tetragonal Zr8C4O in #115; HSE12s; N(E) within ~0.4 eV of EF: 0.393 states/eV per atom